compound; system; theory; remark; quadrupole coupling C_Q of ¹⁷O [MHz]
amorphous InGaZnO4 of low density (5.53 g/cm³); "O atom (bonded to 2 In and 1 Ga; 3.24 Å from the defect) at an O vacancy holding one H (charge +1; as H on metal; the missing O was bonded to 2 In and 1 Ga; nearest metals In at 2.1 Å, In at 2.2 Å, Ga at 2.9 Å, Zn at 3.8 Å and Zn at 4.1 Å)"; HSE06 on r2SCAN geometries; "such values missed their lab check; a learned potential made the glass"; 5.83